First-principles data

According to PBEsol, AuSb [P2_1/m] has an average volume per atom of 22 A^3/atom.